We ran RPBE on a single Ni adatom on Cu(110) under 3% of biaxial compression (remark: not checked against measurements) and found that its surface migration energy by the hopping mechanism, second easiest direction is 1.421 eV and its E_a (exchange mechanism, adatom with surface atom) is 0.171 eV.